Calculated properties

According to DFT-PBEsol, B-doped Cu Σ5 (310)[001] symmetric tilt grain boundary (fcc) (area per solute atom of 0.81 nm²) (remark: the same calculation in r2SCAN missed its lab check) has an energy change on moving the solute from an interstitial site in bulk Cu to the most stable segregation site of -1.72 eV.
According to RPBE, O at the coincidence interface of Cu(111) with N-terminated wurtzite AlN(000-1) (one solute atom per 0.72 nm², matched at 13:9 surface cells, rotated by 13.9°, AlN strained by -2.2% and -2.2%) (remark: not checked against measurements; an idealized interface, with no sites tried inside the AlN; a lower, rearranged form isn't counted) has an energy change on moving the solute from an interstitial site in bulk Cu to the most stable segregation site of -0.87 eV.
At the DFT-r2SCAN level, O at the coincidence boundary between Cu (111) and 3C-SiC (-1-1-1) terminated by C (solute coverage 1 atom per 0.72 nm², 13:9 coincidence cell, 13.9° rotation, SiC strained -1.4% and -1.4%) (remark: not checked against measurements; an idealized interface, with no sites tried inside the SiC) shows an energy change on moving the solute from an interstitial site in bulk Cu to the most stable segregation site of -1.03 eV.
According to DFT-r2SCAN, carbon at the coincidence-lattice interface of copper (111) with the tantalum-terminated (0001) face of WC-type TaN (solute occupying the most open Cu site, one per 0.66 nm², surface cells matched 4:3, rotated by 30°, TaN strained -0.6% and -0.6%) (remark: not checked against measurements; an idealized interface, with no sites tried inside the TaN; the two sides sheared, so it depends on the coverage; the solute relaxes over 1 Å off that site) has a segregation energy relative to an interstitial site in bulk Cu (negative = favorable segregation) of -1.40 eV.